Computed values

r²SCAN+rVV10 gives Si-doped Pca21 ZrO₂, 6.25% of cation sites, with (010)-layered dopants occupying adjacent cation planes in sequence (variable-cell relaxation to zero stress, Zr₃₀Si₂O₆₄ supercell) an effective coordination number of silicon of 4.7, a mean bond length at Si sites of 1.743 Å, an effective coordination number of zirconium of 6.5, a mean bond length at Zr sites of 2.135 Å, an effective coordination number of oxygen of 3.1 and a mean bond length at O sites of 2.085 Å. r²SCAN+rVV10 predicts that polar orthorhombic HfO₂ (space group 29) with a cation-site Si fraction of 6.25% (in-plane lattice fixed to the polar phase's (001) plane at +1% biaxial strain, most stable orientation of this phase, one Hf₃₀Si₂O₆₄ special quasirandom structure) has an effective coordination number of silicon of 5.3, a mean bond length at Si sites of 1.801 Å, an effective coordination number of hafnium of 6.3, a mean bond length at Hf sites of 2.116 Å, an effective coordination number of oxygen of 3.1 and a mean bond length at O sites of 2.080 Å.